Si(100)-(2×1) slab with one OH at the same end of every dimer in a row and one H at the opposite end, Br atom (in HBr; bonded to H; accepting an H bond from O) of reacted HBr (split into Br (with no bond to the surface) and H (on O)), areal coverage of 0.85 per square nanometer by r²SCAN+rVV10 (remark: other products may be lower) → Br–H bond length 1.78 Å, r(H···A) as hydrogen-bond acceptor from O–H 2.25 Å, height h above the top non-H atom of the adsorbate-free slab 0.6 Å